Vanadium (V, which isn't a vacancy) on Si's site next to interstitial H in 4H-SiC (P63mc) (4H polytype, charge -1, nearly C3v symmetry) was studied in DFT-r2SCAN, where its H-V bond distance at the defect site equals 1.670 Å and its net spin magnetic moment equals 1 μ_B.